HSE06@PBE gives cubic perovskite CdF3Rb (applied [001]–[110] shear of +2.25%) a calculated band-gap energy of 5.13 eV.
RPBE predicts that CNb2 [Fd-3m] has a D(E) averaged from about 0.4 eV below to about 0.4 eV above EF of 0.723 states/eV per atom.